DFT results

[DFT (PBEsol)] Al4Cu (R-3m, no. 166), keeping the AgAl4 lattice: electrical resistivity at 300 K = 8 micro-ohm cm
[hybrid DFT (HSE06)] Zn3PdBa (I4mm, no. 107): formation energy = -0.4 eV/atom
[SevenNet-0 (machine-learned potential)] Sc2CS (R3m, no. 160), -1% (0001) biaxial strain (remark: without LO-TO splitting): ω_max(Γ) = 509 cm⁻¹
[hybrid DFT (HSE06)] ordered Zn0.75Cd0.25SbP (P1, no. 1): calculated bandgap = 0.4 eV